First-principles data

orthorhombic LiInSSe (space group No. 24), +3% [100] uniaxial strain, lateral dimensions fixed
functional: HSE06 hybrid DFT
calculated lowest direct bandgap: 2.836 eV

Ga2Se3 (space group Imm2), on the lattice of Ga2S3
functional: DFT (PBEsol)
calculated lowest direct bandgap: 0.715 eV
measured: unstrained Ga2Se3 (α, sphalerite, F-43m): smallest direct gap 2.1 eV

monoclinic ZrSnO₄ (space group No. 7)
functional: DD-r²SCANH
calculated lowest direct bandgap: 5.826 eV

trigonal MgZn₂SeTe₂ (space group No. 156)
functional: DFT (PBEsol)
calculated lowest direct bandgap: 0.507 eV